When Mg3SSe2(010) (space group No. 9) (d_slab = 18.6 Å) is calculated with r²SCAN, the surface energy γ is 0.60 J/m^2.